{"formula": "fluorite-type SnO2", "sg": "Fm-3m", "xc": "rSCAN", "ΔH_f [eV atom⁻¹]": -1.62, "measured": "SnO2 (tetragonal, P42/mnm): formation enthalpy = -580.7 kJ/mol, or -2.006 eV/atom (298 K)"}
{"formula": "SnMoO4F2", "sg": "Pmmm", "xc": "DFT-r2SCAN", "D(E) averaged from about 0.2 eV below to about 0.2 eV above E_F [states/eV per atom]": 0.229}
{"formula": "ScBi2FeO6", "sg": "R3", "case": "+0.75% strain applied along the [0001] axis", "xc": "PET-OMat-S (machine-learned potential)", "remark": "not the ground state; without LO-TO splitting", "highest-frequency Γ mode without LO–TO splitting [cm⁻¹]": 628}
{"formula": "SnReS2Se2", "sg": "Cm", "xc": "rVV10", "ρ [g cm⁻³]": 6.217, "mean nearest-neighbour (NN) spacing [Å]": 2.489, "a-axis length [Å]": 12.97, "lattice constant b [Å]": 3.688, "lattice constant c [Å]": 6.811, "lattice parameter β (conventional cell) [°]": 120.2}
{"formula": "In4Al2P5As", "sg": "Pmm2", "xc": "PET-MAD-S 1.6 (machine-learned potential)", "wavenumber of the lowest-lying optical phonon at the Brillouin zone centre (negative if imaginary) [cm⁻¹]": 48.73}
{"formula": "zinc-blende SnC", "sg": "F-43m", "xc": "LDA (VWN)", "directionally averaged hole effective mass (harmonic mean) [m₀]": 0.183}
{"formula": "Ba2NdSbO6", "sg": "R-3", "case": "-3.6% uniaxial strain along [0001]", "xc": "DFT-PBEsol", "highest spin magnetic moment among all atomic sites [μB]": 2.818}
{"formula": "GaS", "sg": "R3m", "xc": "PBE+D3(BJ)", "wavenumber of the lowest-lying optical phonon at the Brillouin zone centre (negative if imaginary) [cm⁻¹]": 69.57}
{"formula": "SiCO4", "sg": "C2", "case": "external pressure of 7.5 GPa", "xc": "DFT-PBE", "V/N [Å^3/atom]": 11.4}
{"formula": "LaY5O9", "sg": "Cm", "case": "(001) biaxial strain, ε = +1.6%", "xc": "DFT (LDA)", "calculated band gap [eV]": 3.74}
{"formula": "Au3Pd5Sn8", "sg": "Pm", "xc": "DFT-PBE", "D(E) averaged from about 0.4 eV below to about 0.4 eV above E_F [states/eV per atom]": 0.386}
{"formula": "Ta2W3CN4", "sg": "Amm2", "case": "-0.5% uniaxial strain along [001]", "xc": "DFT-PBEsol", "V/N [Å^3/atom]": 10.3}